ωB97M-V//r²SCAN+rVV10 gives W(NtBu)2(NMe2)2 adsorbed on amorphous Al2O3 with 7.2 OH per nm² (molecular adsorbate, areal density 0.45 nm⁻²) (remark: not checked against measurements; one small patch, and a learned potential made the glass; the surface is metastable, as it has a lower form; at best metastable, as a reacted form is lower in r2SCAN+rVV10) an adsorption energy (negative if bound) of -1.71 eV.

r²SCAN+rVV10 gives atomic F adsorbed on fluorinated monoclinic HfO2(001), with 7.6 bridging F per nm² (adsorbate loading of 0.95 per nm²) (remark: not checked against measurements; one of several forms of this termination; the surface is metastable, as it has a lower form) an adsorption energy (negative if bound) of -2.31 eV and an adsorption energy per half F2 molecule consumed, free F2 as reference of -1.45 eV.

rev-vdW-DF2//r²SCAN+rVV10 predicts that AlCl3 adsorbed on Ge(110), with one H on each top Ge atom (coverage 0.74 per nm², intact) (remark: not checked against measurements; counts from the monomer, though the vapour can be largely dimers) has an adsorption energy (negative if bound) of -0.72 eV.

r²SCAN+rVV10//rev-vdW-DF2 predicts that cyclo[CH2CH2CH2CH2CH2] on Ru/Si-terminated CsCl-type RuSi(110) (remark: the same calculation in rev-vdW-DF2 missed its lab check) has an adsorption energy E_ads (negative = bound) of -0.66 eV and a formation energy relative to CH4(g) and H2(g) of 3.27 eV.

optB88-vdW//rev-vdW-DF2 predicts that HCl adsorbed on Si-terminated tetragonal MoSi2(112) precovered with 9.7 F per nm² (1.24 nm² cell) (remark: the same calculation in rev-vdW-DF2 missed its lab check on clean surfaces; the surface itself rearranges; may include a further rebuilding of the surface) has an adsorption energy E_ads (negative = bound) of -0.36 eV and a shift in adsorption energy vs. the clean surface (positive if weaker) of -0.05 eV.

vdW-DF2 gives SiMe3F adsorbed on bare Rh(111) (molecular adsorbate, areal density 1.01 nm⁻²) (remark: the same calculation in r2SCAN+rVV10 missed its lab check) an adsorption energy (negative if bound) of -0.42 eV.

optB88-vdW//rev-vdW-DF2 gives SiCl3N(CH3)2 adsorbed on Si-terminated ZrSi2(021) (axes c < a < b) (remark: the same calculation in rev-vdW-DF2 missed its lab check) an adsorption energy E_ads (negative = bound) of -0.81 eV and a formation energy w.r.t. CH4(g), NH3(g), SiH4(g), HCl(g) and H2(g) of -2.03 eV.

rev-vdW-DF2//r²SCAN+rVV10 predicts that Si(OEt)4 adsorbed on Si(111), with one CH3 on each top Si atom (coverage 0.87 per nm², intact) (remark: not checked against measurements) has an adsorption energy (negative if bound) of -0.56 eV.

optB88-vdW//rev-vdW-DF2 gives WO2F adsorbed on the W(110) surface (remark: the same calculation in rev-vdW-DF2 missed its lab check) an adsorption energy E_ads (negative = bound) of -5.16 eV and a ΔE_form (ref. W(s), HF(g), H2O(g), H2(g)) of -3.74 eV.

r²SCAN+rVV10//rev-vdW-DF2 gives BCl3 adsorbed on the Mo(110) surface (remark: the same calculation in rev-vdW-DF2 missed its lab check) an adsorption energy E_ads (negative = bound) of -2.38 eV and an E_form (ref. HCl(g), BH3(g), H2(g)) of -4.79 eV.

rev-vdW-DF2//r²SCAN+rVV10 predicts that trisilylamine adsorbed on amorphous Si3N4 with 4.3 NH2 and 4.3 NH per nm² (molecular adsorbate, areal density 0.86 nm⁻²) (remark: not checked against measurements; one small patch, and a learned potential made the glass; the surface is metastable, as it has a lower form) has an adsorption energy (negative if bound) of -0.64 eV.

optB88-vdW//rev-vdW-DF2 gives SiCl2I2 adsorbed on Co/Si-terminated CoSi(100) (remark: the same calculation in rev-vdW-DF2 missed its lab check; an adsorbed state has a lower form, perhaps behind a barrier) an adsorption energy E_ads (negative = bound) of -1.49 eV and a reaction energy of formation from gaseous HCl, SiH4, HI and H2 of -4.44 eV.

RPA+rSE@PBEsol//r²SCAN+rVV10 predicts that AlCl3* on bixbyite In2O3(111) fluorinated with 3.4 bridging F per nm² (molecular adsorbate, areal density 0.56 nm⁻²) (remark: not checked against measurements; counts from the monomer, though the vapour can be largely dimers; a bond of the surface opens) has an adsorption energy (negative if bound) of -2.61 eV.

rev-vdW-DF2//r²SCAN+rVV10 predicts that NH2 on hydroxyl-covered wurtzite ZnO (10-10) with μ1-OH, bridging OH and H2O densities of 3.0, 3.0 and 3.0 nm⁻², respectively (molecular adsorbate, areal density 0.75 nm⁻²) (remark: not checked against measurements) has an adsorption energy (negative if bound) of -0.55 eV.

optB88-vdW//rev-vdW-DF2 predicts that Si2Cl6 adsorbed on Ni/Si-terminated NiSi(010) (axes b < a < c) (remark: the same calculation in rev-vdW-DF2 missed its lab check) has an adsorption energy E_ads (negative = bound) of -0.71 eV and an E_form (ref. HCl(g), SiH4(g), H2(g)) of -5.62 eV.

r²SCAN+rVV10 gives 3-hexyne adsorbed on Ru(0001), with a full layer of H in fcc hollows (coverage 0.99 per nm², intact) (remark: not checked against measurements; at best metastable, as a reacted form is lower in r2SCAN+rVV10; a bond of the surface opens) an adsorption energy (negative if bound) of -1.42 eV.

r²SCAN+rVV10 predicts that MeOH adsorbed on amorphous SiO2 with 4.1 F per nm² (coverage 0.69 per nm², intact) (remark: not checked against measurements; one small patch, and a learned potential made the glass; the surface is metastable, as it has a lower form) has an adsorption energy (negative if bound) of -0.48 eV.

r²SCAN+rVV10//rev-vdW-DF2 predicts that N(CH3)3 adsorbed on Ni-terminated δ-Ni2Si(100) (axes b < a < c) (remark: the same calculation in rev-vdW-DF2 missed its lab check) has an adsorption energy E_ads (negative = bound) of -1.70 eV and an E_form (ref. CH4(g), NH3(g), H2(g)) of 1.26 eV.

ωB97M-V//r²SCAN+rVV10 predicts that NO adsorbed on bare amorphous InGaZnO4 (coverage 0.86 per nm², intact) (remark: not checked against measurements; one small patch, and a learned potential made the glass; a bond of the surface opens) has an adsorption energy (negative if bound) of -0.27 eV.

r²SCAN+rVV10 gives SiMe4 adsorbed on bare Cu2O(111) (molecular adsorbate, areal density 0.81 nm⁻²) (remark: not checked against measurements) an adsorption energy (negative if bound) of -0.81 eV.

RPBE//rev-vdW-DF2 predicts that CH3NCH2 adsorbed on the Al-terminated RuAl(100) surface (remark: the same calculation in rev-vdW-DF2 missed its lab check) has an adsorption energy E_ads (negative = bound) of -0.91 eV and an E_form (ref. CH4(g), NH3(g), H2(g)) of 2.41 eV.

rev-vdW-DF2 predicts that AlH2(iPr-amd) adsorbed on Co(0001) (iPr-amd: N,N'-diisopropylacetamidinate) (remark: this method missed its lab check) has an adsorption energy E_ads (negative = bound) of -2.14 eV and a ΔE_form (ref. Al(s), CH4(g), NH3(g), H2(g)) of 4.08 eV.

ωB97M-V//r²SCAN+rVV10 predicts that GeH4 on AlN(0001) with 75% of top Al sites capped by NH2 and 25% by NH3 (molecular adsorbate, areal density 1.00 nm⁻²) (remark: not checked against measurements; the slab has an unscreened polarization field) has an adsorption energy (negative if bound) of -0.25 eV.

r²SCAN+rVV10 predicts that HCl adsorbed on bare In0.5Ga0.5As(110) (coverage 0.69 per nm², intact) (remark: this method missed its lab check; the alloy is an ordered stand-in; at best metastable, as a reacted form is lower in r2SCAN+rVV10) has an adsorption energy (negative if bound) of -0.53 eV.